Calculated properties

YOF (space group P21/c, no. 14) by r2SCAN → m_e* at 25° from a 0.53 m0, conduction-band effective mass along b 0.53 m0, m_e* at 25° from the ab-plane normal 0.63 m0
TiCoGe (space group P-62m, no. 189) by r2SCAN → Ti 3d contribution to N(E_F) in states per eV per Ti atom 0.38, Co 3d contribution to N(E_F) in states per eV per Co atom 0.35, Ge 4s contribution to N(E_F) in states per eV per Ge atom 0.008, Ge 4p contribution to N(E_F) in states per eV per Ge atom 0.099